First-principles data

DFT-r2SCAN run on RbZnH2Se2O6Br (space group P2/c) finished: electron Frohlich coupling = 4.29, electron polaron binding = 171 meV, electron polaron mass = 3.5 m_e, mean longitudinal polar phonon = 38 meV
DFT-r2SCAN run on Cs2LiPO4 (space group Cmc21) finished: electron Frohlich coupling = 3.44, electron polaron binding = 126 meV, electron polaron mass = 0.95 m_e, hole Frohlich coupling = 16.4, mean longitudinal polar phonon = 35 meV
r2SCAN+rVV10 and r2SCAN run on KNaSe (space group Pnma) finished: electron Frohlich coupling = 1.76, electron polaron binding = 42 meV, electron polaron mass = 0.36 m_e, hole Frohlich coupling = 4.48, hole polaron binding = 113 meV, mean longitudinal polar phonon = 24 meV
DFT-r2SCAN run on Ba2PO4I (space group P21/c) finished: electron Frohlich coupling = 3.35, electron polaron binding = 104 meV, electron polaron mass = 1.0 m_e, hole Frohlich coupling = 8.10, mean longitudinal polar phonon = 30 meV
r2SCAN+rVV10 and r2SCAN run on Ba2CaIn2P4 (space group C2/m) finished: electron Frohlich coupling = 0.862, electron polaron binding = 25 meV, electron polaron mass = 0.38 m_e, mean longitudinal polar phonon = 28 meV
DFT-r2SCAN run on Ag2BO2F (space group Cmcm) finished: electron Frohlich coupling = 3.51, electron polaron binding = 97 meV, electron polaron mass = 1.6 m_e, hole Frohlich coupling = 10.4, mean longitudinal polar phonon = 27 meV
DFT-r2SCAN run on K2BiMoO8P (space group Ibca) finished: electron Frohlich coupling = 8.19, mean longitudinal polar phonon = 42 meV
DFT-r2SCAN run on theta-Al2O3 finished: electron Frohlich coupling = 1.62, electron polaron binding = 164 meV, electron polaron mass = 0.54 m_e, hole Frohlich coupling = 4.90, hole polaron binding = 521 meV, mean longitudinal polar phonon = 99 meV